At the DFT-r2SCAN level, Y5Ni2Ge (I4/mcm) shows an absorption of a small sphere in water (400 to 700 nm) of 19 μm²/μm³ and an absorption of a small sphere in water (700 to 1350 nm) of 5.8 μm²/μm³.

At the DFT-r2SCAN level, Ti2Mn3Al (P63/mmc) shows an absorption of a small sphere in water (400 to 700 nm) of 13 μm²/μm³ and an absorption of a small sphere in water (700 to 1350 nm) of 3.9 μm²/μm³.

At the r2SCAN+rVV10 level, Sr4BiTe3 (Pm-3m) shows an absorption of a small sphere in water (400 to 700 nm) of 2.9 μm²/μm³ and an absorption of a small sphere in water (700 to 1350 nm) of 7.1 μm²/μm³.

According to DFT-r2SCAN, RhAuZn2 (P4/mmm) has an absorption of a small sphere in water (400 to 700 nm) of 15 μm²/μm³ and an absorption of a small sphere in water (700 to 1350 nm) of 6.0 μm²/μm³.

According to DFT-r2SCAN, Y3NiRh2In3 (P-62m) has an absorption of a small sphere in water (400 to 700 nm) of 17 μm²/μm³ and an absorption of a small sphere in water (700 to 1350 nm) of 6.1 μm²/μm³.

According to DFT-r2SCAN, Zr4InC2Bi (P-6m2) has an absorption of a small sphere in water (400 to 700 nm) of 17 μm²/μm³ and an absorption of a small sphere in water (700 to 1350 nm) of 5.5 μm²/μm³.

According to DFT-r2SCAN, Mg4IrPt3 (P4/mmm) has an absorption of a small sphere in water (400 to 700 nm) of 19 μm²/μm³ and an absorption of a small sphere in water (700 to 1350 nm) of 3.7 μm²/μm³.

According to DFT-r2SCAN, Zr3Rh7Si4 (C2/m) has an absorption of a small sphere in water (400 to 700 nm) of 12 μm²/μm³ and an absorption of a small sphere in water (700 to 1350 nm) of 4.2 μm²/μm³.

At the DFT-r2SCAN level, La4Ni2C5 (Pmm2) shows an absorption of a small sphere in water (400 to 700 nm) of 17 μm²/μm³ and an absorption of a small sphere in water (700 to 1350 nm) of 5.4 μm²/μm³.

At the DFT-r2SCAN level, Rh3ZnIn3 (R-3m) shows an absorption of a small sphere in water (400 to 700 nm) of 26 μm²/μm³ and an absorption of a small sphere in water (700 to 1350 nm) of 5.5 μm²/μm³.

At the DFT-r2SCAN level, WMnPd6 (P4/mmm) shows an absorption of a small sphere in water (400 to 700 nm) of 8.8 μm²/μm³ and an absorption of a small sphere in water (700 to 1350 nm) of 2.5 μm²/μm³.

At the DFT-r2SCAN level, MgHfAs2 (R-3m) shows an absorption of a small sphere in water (400 to 700 nm) of 15 μm²/μm³ and an absorption of a small sphere in water (700 to 1350 nm) of 1.8 μm²/μm³.

At the DFT-r2SCAN level, ScRuGa3 (Pm-3m) shows an absorption of a small sphere in water (400 to 700 nm) of 14 μm²/μm³ and an absorption of a small sphere in water (700 to 1350 nm) of 4.7 μm²/μm³.

At the DFT-r2SCAN level, YGaSi (I41md) shows an absorption of a small sphere in water (400 to 700 nm) of 16 μm²/μm³ and an absorption of a small sphere in water (700 to 1350 nm) of 4.9 μm²/μm³.

At the DFT-r2SCAN level, HfTi3As4 (P3m1) shows an absorption of a small sphere in water (400 to 700 nm) of 15 μm²/μm³ and an absorption of a small sphere in water (700 to 1350 nm) of 5.7 μm²/μm³.

According to DFT-r2SCAN, MgZn2-type SmRu2 has an absorption of a small sphere in water (400 to 700 nm) of 10 μm²/μm³ and an absorption of a small sphere in water (700 to 1350 nm) of 3.1 μm²/μm³.

At the DFT-r2SCAN level, SrMg2Ag2 (I4/mmm) shows an absorption of a small sphere in water (400 to 700 nm) of 27 μm²/μm³ and an absorption of a small sphere in water (700 to 1350 nm) of 2.6 μm²/μm³.

At the DFT-r2SCAN level, Ba2RhPdIn4 (Amm2) shows an absorption of a small sphere in water (400 to 700 nm) of 21 μm²/μm³ and an absorption of a small sphere in water (700 to 1350 nm) of 7.3 μm²/μm³.

At the DFT-r2SCAN level, Pd4AuBi (C2/m) shows an absorption of a small sphere in water (400 to 700 nm) of 18 μm²/μm³ and an absorption of a small sphere in water (700 to 1350 nm) of 4.1 μm²/μm³.

At the DFT-r2SCAN level, LaNi5P3 (Cmcm) shows an absorption of a small sphere in water (400 to 700 nm) of 19 μm²/μm³ and an absorption of a small sphere in water (700 to 1350 nm) of 6.1 μm²/μm³.

According to DFT-r2SCAN, SrLa3Ru (Cmmm) has an absorption of a small sphere in water (400 to 700 nm) of 19 μm²/μm³ and an absorption of a small sphere in water (700 to 1350 nm) of 6.5 μm²/μm³.

According to DFT-r2SCAN, BaRu3Ge6 (Cmcm) has an absorption of a small sphere in water (400 to 700 nm) of 10 μm²/μm³ and an absorption of a small sphere in water (700 to 1350 nm) of 5.6 μm²/μm³.

According to DFT-r2SCAN, LaAgGa3 (I-4m2) has an absorption of a small sphere in water (400 to 700 nm) of 12 μm²/μm³ and an absorption of a small sphere in water (700 to 1350 nm) of 4.9 μm²/μm³.

At the DFT-r2SCAN level, TiPd4Zn3 (I4/mmm) shows an absorption of a small sphere in water (400 to 700 nm) of 10 μm²/μm³ and an absorption of a small sphere in water (700 to 1350 nm) of 3.6 μm²/μm³.